Relaxed structures from a DFT study of CFO adsorbed on Rh(100)

They can include metastable forms and reference structures, such as a clean host or a free molecule. Learned potentials proposed many of the starting structures, and made any amorphous part.

A slab (CFORh80), relaxed in rev-vdW-DF2 with the first 48 atoms held:
83
Lattice="10.7803 0 0 0 10.7803 0 0 0 22.5" pbc="T T F"
Rh 0 0 6
Rh 2.695 0 6
Rh 5.39 0 6
Rh 8.085 0 6
Rh 0 2.695 6
Rh 2.695 2.695 6
Rh 5.39 2.695 6
Rh 8.085 2.695 6
Rh 0 5.39 6
Rh 2.695 5.39 6
Rh 5.39 5.39 6
Rh 8.085 5.39 6
Rh 0 8.085 6
Rh 2.695 8.085 6
Rh 5.39 8.085 6
Rh 8.085 8.085 6
Rh 1.347 1.347 7.906
Rh 4.043 1.347 7.906
Rh 6.738 1.347 7.906
Rh 9.433 1.347 7.906
Rh 1.347 4.043 7.906
Rh 4.043 4.043 7.906
Rh 6.738 4.043 7.906
Rh 9.433 4.043 7.906
Rh 1.347 6.738 7.906
Rh 4.043 6.738 7.906
Rh 6.738 6.738 7.906
Rh 9.433 6.738 7.906
Rh 1.347 9.433 7.906
Rh 4.043 9.433 7.906
Rh 6.738 9.433 7.906
Rh 9.433 9.433 7.906
Rh 0 0 9.811
Rh 2.695 0 9.811
Rh 5.39 0 9.811
Rh 8.085 0 9.811
Rh 0 2.695 9.811
Rh 2.695 2.695 9.811
Rh 5.39 2.695 9.811
Rh 8.085 2.695 9.811
Rh 0 5.39 9.811
Rh 2.695 5.39 9.811
Rh 5.39 5.39 9.811
Rh 8.085 5.39 9.811
Rh 0 8.085 9.811
Rh 2.695 8.085 9.811
Rh 5.39 8.085 9.811
Rh 8.085 8.085 9.811
Rh 1.344 1.341 11.73
Rh 6.741 1.341 11.73
Rh 9.433 1.344 11.735
Rh 4.043 1.36 11.73
Rh 9.433 4.043 11.731
Rh 4.042 4.058 11.732
Rh 1.347 6.737 11.729
Rh 4.043 6.748 11.731
Rh 6.738 6.737 11.729
Rh 9.433 6.737 11.727
Rh 1.339 9.426 11.721
Rh 4.043 9.438 11.736
Rh 6.746 9.426 11.721
Rh 9.433 9.435 11.736
Rh 1.364 4.027 11.751
Rh 6.722 4.027 11.751
Rh 2.709 0.018 13.625
Rh 5.376 0.017 13.626
Rh 2.649 2.726 13.611
Rh 5.436 2.726 13.61
Rh 8.099 2.694 13.553
Rh 10.767 2.695 13.553
Rh -0.001 5.393 13.556
Rh 2.691 5.416 13.553
Rh 5.394 5.416 13.553
Rh 8.086 5.393 13.556
Rh 0.002 8.087 13.553
Rh 2.686 8.089 13.554
Rh 5.399 8.089 13.554
Rh 8.083 8.087 13.554
Rh 0.004 10.772 13.557
Rh 8.081 10.772 13.556
C 4.042 0.767 15.007
O 4.042 2.09 15.136
F 4.041 0.168 16.232

A slab (CFORh80), relaxed in rev-vdW-DF2 with the first 48 atoms held:
83
Lattice="10.7803 0 0 0 10.7803 0 0 0 22.5" pbc="T T F"
Rh 0 0 6
Rh 2.695 0 6
Rh 5.39 0 6
Rh 8.085 0 6
Rh 0 2.695 6
Rh 2.695 2.695 6
Rh 5.39 2.695 6
Rh 8.085 2.695 6
Rh 0 5.39 6
Rh 2.695 5.39 6
Rh 5.39 5.39 6
Rh 8.085 5.39 6
Rh 0 8.085 6
Rh 2.695 8.085 6
Rh 5.39 8.085 6
Rh 8.085 8.085 6
Rh 1.347 1.347 7.906
Rh 4.043 1.347 7.906
Rh 6.738 1.347 7.906
Rh 9.433 1.347 7.906
Rh 1.347 4.043 7.906
Rh 4.043 4.043 7.906
Rh 6.738 4.043 7.906
Rh 9.433 4.043 7.906
Rh 1.347 6.738 7.906
Rh 4.043 6.738 7.906
Rh 6.738 6.738 7.906
Rh 9.433 6.738 7.906
Rh 1.347 9.433 7.906
Rh 4.043 9.433 7.906
Rh 6.738 9.433 7.906
Rh 9.433 9.433 7.906
Rh 0 0 9.811
Rh 2.695 0 9.811
Rh 5.39 0 9.811
Rh 8.085 0 9.811
Rh 0 2.695 9.811
Rh 2.695 2.695 9.811
Rh 5.39 2.695 9.811
Rh 8.085 2.695 9.811
Rh 0 5.39 9.811
Rh 2.695 5.39 9.811
Rh 5.39 5.39 9.811
Rh 8.085 5.39 9.811
Rh 0 8.085 9.811
Rh 2.695 8.085 9.811
Rh 5.39 8.085 9.811
Rh 8.085 8.085 9.811
Rh 1.35 1.349 11.732
Rh 4.042 1.35 11.728
Rh 6.738 1.35 11.728
Rh 9.43 1.349 11.733
Rh 1.348 4.043 11.732
Rh 4.04 4.044 11.747
Rh 6.741 4.044 11.747
Rh 9.432 4.043 11.732
Rh 1.351 6.742 11.726
Rh 4.055 6.727 11.746
Rh 6.725 6.726 11.747
Rh 9.429 6.742 11.726
Rh 1.347 9.436 11.728
Rh 4.044 9.435 11.731
Rh 6.736 9.435 11.731
Rh 9.433 9.436 11.728
Rh 2.675 5.399 13.549
Rh 8.104 5.399 13.549
Rh 0 0.002 13.555
Rh 2.694 -0.001 13.554
Rh 5.39 0.01 13.553
Rh 8.086 -0.001 13.554
Rh 0 2.696 13.554
Rh 2.688 2.691 13.555
Rh 8.091 2.691 13.556
Rh 0 5.393 13.551
Rh 5.391 5.45 13.644
Rh 0 8.085 13.553
Rh 2.693 8.091 13.554
Rh 5.39 8.11 13.555
Rh 8.087 8.091 13.554
Rh 5.39 2.677 13.656
C 5.366 3.451 15.438
O 5.367 4.674 15.66
F 5.349 2.666 16.536

A slab (CFORh80), relaxed in rev-vdW-DF2 with the first 48 atoms held:
83
Lattice="10.7803 0 0 0 10.7803 0 0 0 22.5" pbc="T T F"
Rh 0 0 6
Rh 2.695 0 6
Rh 5.39 0 6
Rh 8.085 0 6
Rh 0 2.695 6
Rh 2.695 2.695 6
Rh 5.39 2.695 6
Rh 8.085 2.695 6
Rh 0 5.39 6
Rh 2.695 5.39 6
Rh 5.39 5.39 6
Rh 8.085 5.39 6
Rh 0 8.085 6
Rh 2.695 8.085 6
Rh 5.39 8.085 6
Rh 8.085 8.085 6
Rh 1.347 1.347 7.906
Rh 4.043 1.347 7.906
Rh 6.738 1.347 7.906
Rh 9.433 1.347 7.906
Rh 1.347 4.043 7.906
Rh 4.043 4.043 7.906
Rh 6.738 4.043 7.906
Rh 9.433 4.043 7.906
Rh 1.347 6.738 7.906
Rh 4.043 6.738 7.906
Rh 6.738 6.738 7.906
Rh 9.433 6.738 7.906
Rh 1.347 9.433 7.906
Rh 4.043 9.433 7.906
Rh 6.738 9.433 7.906
Rh 9.433 9.433 7.906
Rh 0 0 9.811
Rh 2.695 0 9.811
Rh 5.39 0 9.811
Rh 8.085 0 9.811
Rh 0 2.695 9.811
Rh 2.695 2.695 9.811
Rh 5.39 2.695 9.811
Rh 8.085 2.695 9.811
Rh 0 5.39 9.811
Rh 2.695 5.39 9.811
Rh 5.39 5.39 9.811
Rh 8.085 5.39 9.811
Rh 0 8.085 9.811
Rh 2.695 8.085 9.811
Rh 5.39 8.085 9.811
Rh 8.085 8.085 9.811
Rh 1.361 1.333 11.75
Rh 9.433 1.349 11.728
Rh 4.048 1.353 11.729
Rh 6.744 1.357 11.721
Rh 1.347 4.043 11.73
Rh 4.046 4.043 11.735
Rh 6.735 4.043 11.736
Rh 9.433 4.043 11.727
Rh 4.048 6.734 11.73
Rh 6.744 6.73 11.722
Rh 9.433 6.738 11.728
Rh 1.331 9.433 11.731
Rh 4.03 9.433 11.729
Rh 6.731 9.433 11.737
Rh 9.421 9.433 11.731
Rh 1.362 6.754 11.75
Rh 2.662 0.048 13.608
Rh 8.08 0.01 13.553
Rh 10.753 0.005 13.552
Rh 2.695 2.71 13.552
Rh 5.398 2.692 13.556
Rh 8.083 2.694 13.553
Rh 10.777 2.696 13.555
Rh 2.695 5.378 13.552
Rh 5.398 5.395 13.556
Rh 8.083 5.392 13.554
Rh 10.777 5.39 13.555
Rh 2.663 8.04 13.609
Rh 5.371 8.101 13.625
Rh 8.08 8.077 13.553
Rh 10.754 8.081 13.553
Rh 5.37 10.768 13.622
C 4.619 9.437 15.007
O 3.296 9.433 15.134
F 5.213 9.447 16.233
